Computed values

Ru(PF3)2* dissociation to Ru(PF3)* + PF3* on RuAl(100)-Al by r²SCAN+rVV10//rev-vdW-DF2 (remark: this method puts whole depositions too far uphill; an adsorbate has partly split) → ΔrE for separately adsorbed species 1.05 eV
thermal ALD of Ir on Ir(111) from Ir(MeCp)(cod), then O2, then H2, doses: 10 Pa for 2 s then 100 Pa for 10 s then 100 Pa for 10 s, with 5 s purges, cod: 1,5-cyclooctadiene by a mean-field microkinetic model on optB88-vdW//rev-vdW-DF2 (worse than guessing on published processes) (remark: this model missed its lab check; the model has no sink for the precursor's carbon, so any that stays limits growth) → minimum temperature of the ALD window, scanned from 50 to 400 °C 275 °C
an extra Cu atom in hydrogenated amorphous silicon, with 10% H, charge +1, mean over cells by DD-PBE0 on r²SCAN geometries (remark: not checked against measurements; a learned potential made the glass) → diffusion barrier for 10 Å of travel starting at the global-minimum site 1.12 eV
SiBr2CH3(a) → SiBrCH3(a) + Br(a) on the Si-terminated (111) face of TiSi2, Strukturbericht C54 by rev-vdW-DF2 (remark: not checked against measurements) → ΔrE for separately adsorbed species -0.08 eV
Al vacancy on the Al/Ru-terminated (112) surface of Os2Al3-type Ru2Al3, bulk-truncated surface, most stable termination by DFT (r2SCAN) (remark: not checked against measurements; this ideal face wouldn't be stable in equilibrium; uses lower magnetic states in which it wasn't relaxed) → E_form^eff (T = 300 °C, vs. bulk crystal at exact stoichiometry) 1.01 eV
a-Al2O3 (7.2 OH/nm²), reaction O-H* + MoO2Br2 → O-MoO2Br* + HBr at a full inhibitor layer of acetylacetone (enol) (bound by Hacac + OH* → C5H7O2* + H2O; 3.6 per nm²), less one molecule per cell,, surface cell area 1.11 nm², p = 10 Pa by transition-state theory on HSE06-D3(BJ)//r²SCAN+rVV10 (remark: not checked against measurements; an unconfirmed saddle; one patch of a glass that a learned potential made; the slab has a lower form; with estimated vibrations) → base-10 logarithm of the per-site net rate in s⁻¹ at 250 °C, assuming no competing reactions 4.1, base-10 logarithm of the per-site net rate in s⁻¹ at 400 °C, assuming no competing reactions 4.0, base-10 logarithm of the per-site net rate in s⁻¹ at 550 °C, assuming no competing reactions 3.5
the reaction CH3CH2CH2* → CH3CH2CH* + H* on Ru/Si-terminated CsCl-type RuSi(110) by optB88-vdW//rev-vdW-DF2 (remark: not checked against measurements) → ΔrE for separately adsorbed species 0.48 eV
monoclinic HfO2, Hf vacancy (VHf), energetically preferred configuration in each charge state by DD-r²SCAN (remark: a doubtful state; not checked against measurements) → lowest principal elastic dipole moment at charge -4 and EF = Ev (positive sign: defect expands the lattice) 5.8 eV, intermediate principal double-force moment of the defect (elastic dipole, positive = expansive), charge -4, Fermi level at the top of the valence band 8.8 eV, P_max(q = -4, EF = E_VBM), largest eigenvalue of the elastic dipole tensor (positive = expansion) 24.4 eV
one Cr atom on free-standing monolayer 1H-WS2 with two S vacancies, one in each face and as close as they can be by HSE06+rVV10 on r²SCAN+rVV10 geometries (remark: not checked against measurements; assumes that the spin changes freely) → permeation barrier across the sheet, referenced to the landing site 4.49 eV
Al3Nb (I4/mmm), Nb on Al's site, the 4d Al site, D022 structure by PBEsol + dilute-defect thermodynamics (remark: not checked against measurements) → effective energy of formation of the defect at low temperature, stoichiometric crystal 2.32 eV
SiH2 adsorbed on Mo/Si-terminated tetragonal MoSi2(110) by optB88-vdW//rev-vdW-DF2 (remark: the same calculation in rev-vdW-DF2 missed its lab check) → E_form using SiH4 gas and H2 gas as references -0.92 eV
bare monoclinic ZrO2(-111), C atom (bonded to 3 H and C; one of 2 alike) of intact adsorbed acetylacetone (enol), coverage 0.75 per nm² by r²SCAN on r²SCAN+rVV10 geometries (remark: at best metastable, as a reacted form is lower) → ground-state Bader charge of C 0.01 e, final-state Bader charge of C, including the core-hole charge -1.09 e, core-hole-induced increase in the adsorbate's Bader electron count (overestimates CT) 0.16, full span of initial-state C 1s XPS shifts within the set of like atoms (highest − lowest) 0.11 eV
Pt(MeCp)(CH2)(CH3)2 adsorbed on Pt(111) by r²SCAN+rVV10//rev-vdW-DF2 (remark: the same calculation in rev-vdW-DF2 missed its lab check) → ΔEf (vs. Pt(s), CH4(g), H2(g)) 7.70 eV
amorphous GaZnO_x (Ga/Zn = 1/5), Zn atom (neighbours O at 2.01, 2.07 and 2.11 Å; H at 1.70 Å; nearest metal Zn at 2.61 Å; 1.7 Å from the defect) at an O vacancy holding one H (charge 0; as H on metal; the missing O was bonded to 4 Zn; nearest metals Zn at 1.7 Å, Zn at 2.1 Å, Zn at 2.2 Å, Zn at 2.7 Å and Ga at 3.2 Å) by LAK on r²SCAN geometries (remark: a learned potential made the glass; it may ionize in a larger cell; this form is never the stable one in HSE06) → s-projected atomic spin population (PAW sphere) 0.023 electrons, p-orbital spin population in the atom's PAW sphere 0.027 electrons, on-site d spin population (PAW sphere) 0.009 electrons
Zr(NEtMe)4 adsorbed on hydroxylated hexagonal La2O3(0001), with 10.0 OH per nm², adsorbed as the whole molecule, 0.83 per square nanometre by ωB97M-V//r²SCAN+rVV10 (remark: not checked against measurements; one of several forms of this termination; the surface is metastable, as it has a lower form; a bond of the surface opens) → energy of adsorption, negative when adsorption is favorable -2.05 eV
surface reaction SiBr_ads + H_ads → HBr_ads + Si_ads on Mo(321) by r²SCAN+rVV10//rev-vdW-DF2 (remark: not checked against measurements) → ΔrE for separately adsorbed species 0.62 eV
the gas-phase dissociation InMe2(NH2) → InMe2 + NH2 by PBE0-D3(BJ)//ωB97X-D3(BJ) (remark: not checked against measurements) → dissociation energy at 0 K 3.14 eV
one adsorbed ruthenium atom at a step with a triangular microfacet (B type) on the (111) surface of nickel by transition-state theory on r²SCAN+rVV10 with RPBE's prefactor (remark: this method missed its lab check on barriers; the adatom is metastable, as it's lower once it enters or rearranges the surface; the prefactor is assumed, and may be tenfold off; only a scale, as the barrier is under 3 kT) → single-path rate of adatom descent at the step via atomic exchange at 25 °C 1.3e+12 s⁻¹, single-path rate of adatom descent at the step via atomic exchange at 100 °C 1.4e+12 s⁻¹, single-path rate of adatom descent at the step via atomic exchange at 250 °C 1.6e+12 s⁻¹, single-path rate of adatom descent at the step via atomic exchange at 400 °C 1.7e+12 s⁻¹
bixbyite In2O3 (Ia-3), Mn on In's site, charge +1, spin 3/2, on the In site with 6 O at a mean 2.18 Å, about S6 symmetry, nucleus: Mn with 6 O at 1.96 Å, part of the defect and with the most spin by hybrid DFT (HSE06) (remark: transition-metal guests' couplings missed their lab check; the orbital term is left out, and may be large) → isotropic part of the manganese-55 hyperfine interaction -120 MHz, uniaxial hyperfine parameter b of manganese-55 (defined by A∥ = a + 2b) 6.67 MHz
clean (0001) facet of Ru, reaction HfCp(NMe2)3 → Hf(C5H5)(NMe2)2* + NMe2* (HfCp(NMe2)3 = (cyclopentadienyl)tris(dimethylamido)hafnium) at a full inhibitor layer of 1,2,4-triazole (bound by triazole → C2H3N3*; 3.8 per nm²), 1.57 nm² surface unit cell by r²SCAN+rVV10 (remark: not checked against measurements; a structure isn't fully relaxed; from a constrained structure, not a true saddle; the inhibitors move aside, over an unknown barrier) → transition-state energy relative to the separated reactants 1.80 eV, ETS − EIS, with the adsorbed state as initial state (IS) 2.78 eV, change in transition-state energy on inhibition, inhibited minus uninhibited, most favourable site on each surface 4.29 eV
gaseous trifluoroacetic acid (CF3COOH), O atom (bonded to H and C), gas phase, single molecule by PBEsol ΔSCF on r²SCAN+rVV10 geometries → O 1s photoelectron peak position on a vacuum-referenced binding-energy scale calibrated with one experimental line 541.32 eV, shift in O 1s core ionisation energy relative to oxygen attached to 2 H in H2O gas 1.42 eV
gas-phase dissociation Si(OMe)3(OtBu)⁺ → Si(OMe)2(OtBu) + OCH3⁺ (rearranged) by ωB97M-V//ωB97X-D3(BJ) (remark: not checked against measurements) → 0 K dissociation energy 3.37 eV
Ag at the Cu(111)/TiN(111) coincidence interface with N-terminated TiN, substituting on the most compressed Cu site, one solute atom per 0.66 nm², matched at 4:3 surface cells, rotated by 30°, TiN strained by -2.4% and -2.4% by DFT (r2SCAN) (remark: not checked against measurements; an idealized interface, with no sites tried inside the TiN) → segregation energy ΔE_seg from a bulk Cu substitutional site (negative if bound) 0.41 eV
gas-phase reaction Ti(vinyl)4 → Ti(vinyl)3 + vinyl by CCSD(T)//PBE0-D3(BJ) (remark: not checked against measurements) → bond dissociation enthalpy at 298 K 257.3 kJ/mol